{"formula": "BaScAlB2O7", "sg": "R3", "xc": "HSE06", "remark": "doubtful: it includes the strain energy of another functional's geometry", "enthalpy of mixing ΔH_mix from the R32 end members BaAl2B2O7 and BaSc2B2O7 [meV/atom]": 4.966}